First-principles data

compound, space group, system, functional, remark, result
Ge2MoSi2W, "Amm2, no. 38", "Hf replacing W, Hf doping level: 16.7%", PBE, -, electronic density of states near the Fermi level (within about 0.4 eV) 0.261 states/eV per atom
C3NbTaV, "P3m1, no. 156", -, revTPSS, -, electronic density of states near the Fermi level (within about 0.4 eV) 0.431 states/eV per atom
simple cubic germanium, "Pm-3m, no. 221", "Sn substitutional, site fraction 1/32", LAK, -, electronic density of states near the Fermi level (within about 0.4 eV) 0.429 states/eV per atom
PtSe4Sn, "P-3m1, no. 164", -, PBE+D3(BJ), doubtful: it relaxed to a cell whose proportions differ from the given one's by over 8%, electronic density of states near the Fermi level (within about 0.4 eV) 0.213 states/eV per atom
Ga4PbSi, "R3m, no. 160", "Sn replacing Ga (site 3 of 4), Sn doping level: 25%", LDA, -, electronic density of states near the Fermi level (within about 0.4 eV) 0.447 states/eV per atom
CoNi2PtSi4, "P2_1/m, no. 11", -, WC, -, electronic density of states near the Fermi level (within about 0.4 eV) 0.306 states/eV per atom
hcp magnesium, "P6_3/mmc, no. 194", "neutral interstitial H atom, supercell of 36 atoms", r2SCAN, -, electronic density of states near the Fermi level (within about 0.4 eV) 0.345 states/eV per atom
Hf2TaNb2C5, C2/m, -, PBEsol, -, electronic density of states near the Fermi level (within about 0.4 eV) 0.294 states/eV per atom
Ga4SSe2Te3, "Cm, no. 8", -, r²SCAN+D3(BJ), -, electronic density of states near the Fermi level (within about 0.4 eV) 0.214 states/eV per atom
V2NbB2C, P-3m1, -, RPBE, -, electronic density of states near the Fermi level (within about 0.4 eV) 0.378 states/eV per atom; V2NbC3–V2NbB3 mixing energy (P-3m1 endmembers as reference) 9.062 meV/atom
CrPtSe4, "P-3m1, no. 164", "Sb replacing Se (next to 3 Cr), site fraction 1/16", LDA, -, electronic density of states near the Fermi level (within about 0.4 eV) 0.342 states/eV per atom; spin polarization around the Fermi energy 27.01 %; total spin magnetic moment of the cell 9.468 μ_B; largest atomic spin magnetic moment 2.601 μ_B
Cl2ORu, -, "isolated sheet, -1% in-plane biaxial strain", RPBE, -, electronic density of states near the Fermi level (within about 0.4 eV) 0.257 states/eV per atom